Simulation summary

Formula  System  Functional  Remark  E$_{t}$ − E$_{v}$ (0/-1), Ge [eV]
interstitial H near the GeO$_{2}$/Ge(001) interface  6.3 Å on the Ge side of interface 1, coordinated by 2 Ge at charge +1 and by 1 Ge at charge -1  TASK  one site in one model; a metastable level in HSE06; its depth differs with its charge; the same calculation in HSE06 missed its lab check  0.04